{"formula": "TiTe₃", "sg": "P4/mmm", "case": "at the lattice parameters of SnTe₃", "xc": "revTPSS", "remark": "doubtful", "mean Fermi velocity [10⁵ m/s]": 5.765}
{"formula": "BaLa₂Ir", "sg": "R3̄m", "case": "biaxially strained by -0.5% in the (0001) plane", "xc": "r2SCAN", "remark": "doubtful", "mean Fermi velocity [10⁵ m/s]": 3.111}
{"formula": "PtCu₃", "sg": "Pm3̄m", "case": "+3% [110] uniaxial strain", "xc": "r²SCAN+SOC", "remark": "doubtful", "mean Fermi velocity [10⁵ m/s]": 5.326}
{"formula": "WCo₂Ni", "sg": "P4/mmm", "case": "-1.2% [001] uniaxial strain", "xc": "r2SCAN", "mean Fermi velocity [10⁵ m/s]": 2.441, "energy relative to the unstrained cell [meV/atom]": 1.445, "uniaxial stress, positive in tension [GPa]": -3.180}
{"formula": "RuIr", "sg": "P3̄m1", "case": "biaxially strained by -3% in the (0001) plane", "xc": "rev-vdW-DF2", "mean Fermi velocity [10⁵ m/s]": 5.342}
{"formula": "L1₂-ordered Pt₃Ag", "case": "+0.5% [110] uniaxial strain", "xc": "r2SCAN", "mean Fermi velocity [10⁵ m/s]": 4.340, "energy relative to the unstrained cell [meV/atom]": 0.217, "uniaxial stress, positive in tension [GPa]": 0.843}
{"formula": "ZrPo", "sg": "P6₃/mmc", "case": "+0.5% [11̄00] uniaxial strain", "xc": "PBEsol+SOC", "remark": "doubtful", "mean Fermi velocity [10⁵ m/s]": 3.419}
{"formula": "Pd₂CuGa", "sg": "P4/mmm", "case": "biaxially strained by -1.6% in the (001) plane", "xc": "PBEsol+SOC", "remark": "doubtful", "mean Fermi velocity [10⁵ m/s]": 5.699}
{"formula": "BaAu2", "sg": "P6/mmm", "xc": "HSE06", "remark": "doubtful", "mean Fermi velocity [10⁵ m/s]": 7.352}
{"formula": "MgGa3", "sg": "Pm-3m", "xc": "HSE06", "remark": "doubtful", "mean Fermi velocity [10⁵ m/s]": 14.43}
{"formula": "Ti3Sn", "sg": "Pm-3m", "case": "-1.2% biaxial strain in the (110) plane", "xc": "r²SCAN+SOC", "remark": "doubtful", "mean Fermi velocity [10⁵ m/s]": 1.886}
{"formula": "Ni2AuZn", "sg": "I4/mmm", "case": "-2.25% biaxial strain in the (001) plane", "xc": "LDA", "mean Fermi velocity [10⁵ m/s]": 3.040}
{"formula": "LiO", "sg": "P6₃/mmc", "case": "starting from the wurtzite structure", "xc": "PBEsol", "remark": "doubtful", "mean Fermi velocity [10⁵ m/s]": 1.813}
{"formula": "PtPdAgIn", "sg": "Pmmm", "xc": "vdW-DF-cx", "remark": "doubtful", "mean Fermi velocity [10⁵ m/s]": 5.755}
{"formula": "hcp Cd", "sg": "P63/mmc", "case": "at 4.5 GPa", "xc": "optB88-vdW", "remark": "doubtful", "mean Fermi velocity [10⁵ m/s]": 11.94}
{"formula": "PtGe", "sg": "P6₃/mmc", "case": "at the lattice parameters of ZrGe", "xc": "HSE06", "remark": "doubtful", "mean Fermi velocity [10⁵ m/s]": 8.787}
{"formula": "PtPdCdIn", "sg": "Pmmm", "xc": "r2SCAN", "remark": "doubtful", "mean Fermi velocity [10⁵ m/s]": 8.289}
{"formula": "BaSrRhGe", "sg": "R3m", "case": "biaxially strained by -3% in the (0001) plane", "xc": "r2SCAN", "remark": "doubtful", "mean Fermi velocity [10⁵ m/s]": 2.686}
{"formula": "MgInSnPb", "sg": "P4mm", "xc": "PBEsol", "remark": "doubtful", "mean Fermi velocity [10⁵ m/s]": 10.36}
{"formula": "Au₂InSn", "sg": "P4/mmm", "xc": "WC", "remark": "doubtful", "mean Fermi velocity [10⁵ m/s]": 9.214}
{"formula": "CoAg₃", "sg": "Pm3̄m", "xc": "r2SCAN", "remark": "doubtful", "mean Fermi velocity [10⁵ m/s]": 8.021, "spin polarisation near the Fermi level [%]": -17.19}
{"formula": "SrTaO₂", "sg": "C2/m", "case": "at the lattice parameters of CaTaO₂", "xc": "r2SCAN", "remark": "doubtful", "mean Fermi velocity [10⁵ m/s]": 6.400}
{"formula": "HfNbRuNi", "sg": "P4mm", "xc": "M06-SX", "mean Fermi velocity [10⁵ m/s]": 6.002}
{"formula": "Sb", "sg": "R3̄m", "xc": "rev-vdW-DF2", "remark": "doubtful", "mean Fermi velocity [10⁵ m/s]": 5.227}
{"formula": "AsAlNSb", "sg": "P3m1", "xc": "PBEsol", "remark": "doubtful", "mean Fermi velocity [10⁵ m/s]": 6.337}
{"formula": "BaPbAsCl", "sg": "Pmm2", "xc": "r²SCAN+rVV10", "remark": "doubtful", "mean Fermi velocity [10⁵ m/s]": 3.328}
{"formula": "V2AuAl", "sg": "I4/mmm", "xc": "PBEsol", "remark": "doubtful", "mean Fermi velocity [10⁵ m/s]": 3.372}
{"formula": "ZrZnPbAl", "sg": "Pmmm", "case": "biaxially strained by -1.6% in the (001) plane", "xc": "r2SCAN", "remark": "doubtful", "mean Fermi velocity [10⁵ m/s]": 6.051}
{"formula": "CdZn", "sg": "Pm-3m", "xc": "r2SCAN", "remark": "doubtful", "mean Fermi velocity [10⁵ m/s]": 13.56}
{"formula": "TiSe₂", "sg": "R3̄m", "case": "biaxially strained by +2.4% in the (0001) plane", "xc": "r²SCAN+D3(BJ)", "mean Fermi velocity [10⁵ m/s]": 2.838, "energy relative to the unstrained cell [meV/atom]": 10.36, "mean in-plane stress, positive in tension [GPa]": 3.075}
{"formula": "rock-salt ZnTe", "sg": "Fm-3m", "xc": "LDA", "remark": "doubtful", "mean Fermi velocity [10⁵ m/s]": 7.091}
{"formula": "Nb₃Al", "sg": "P4/mmm", "xc": "PBEsol", "remark": "doubtful", "mean Fermi velocity [10⁵ m/s]": 3.559}